Calculated properties

rev-vdW-DF2//r2SCAN+rVV10 gives the reaction Cl* + H* → HCl (ligand's removal by adsorbed hydrogen; following HCl → Cl* + H*) on pristine Al(111) surface (1.10 nm² simulation cell) (remark: not checked against measurements) a reaction barrier of 1.16 eV and a ΔE‡_rev (adsorbed products) of 0.20 eV.
ωB97M-V//r2SCAN+rVV10 with a CCSD(T) cluster correction predicts that the etch step (*NH)(*O)2SiF + HF(g) + NH3(g) → (*O)2SiF2···*NH2 + NH3(g) (HF adding across the Si-N back bond, with NH3 as the proton's relay; NH in place of one of the site's O neighbours) on α-cristobalite SiO2(101) with 4.9 single silanols per nm² (1.63 nm² cell) (remark: r2SCAN+rVV10 missed its lab check on barriers; a higher saddle may lie on the way; the saddle covers only a later part of the step) has a barrier height measured from the adsorbed state of 0.56 eV, a saddle-point energy relative to the separated reactants of -0.72 eV and an overall barrier height with desorption, max(Ej − Ei) for state j after state i of 0.83 eV.
rev-vdW-DF2//r2SCAN+rVV10 gives the reaction O-H* + O-GaMe2* → (O)2GaMe* + CH4 (later ligand exchange; following O-H* + GaMe3 → O-GaMe2* + CH4; the grafted Ga is bonded to one O and one OH of the surface) on Si(100)-2×1 saturated with coadsorbed OH and H (one pair per dimer, all OH on one side of the row) (computational cell spanning 1.18 nm^2) (remark: r2SCAN+rVV10 missed its lab check on barriers) an energy barrier of 1.05 eV and a ΔE‡_rev (adsorbed products → TS) of 1.38 eV.
HSE06-D3(BJ)//r2SCAN+rVV10 gives the etch step (*Ge)2(*GeBr)GeBr + HF(g) → (*Ge)2GeBrF + *GeHBr (HF breaking the Ge-Ge dimer bond) on Ge(100)-(2×1), with one Br on each dimer atom (1.28 nm² cell) (remark: r2SCAN+rVV10 missed its lab check on barriers) a barrier height ΔE‡ above the adsorbed pre-reaction complex of 1.91 eV, a saddle-point energy relative to the separated-reactant asymptote of 1.73 eV, a reverse activation barrier of 1.09 eV and an overall activation energy (maximum energy increase from any state to any subsequent state) of 1.91 eV.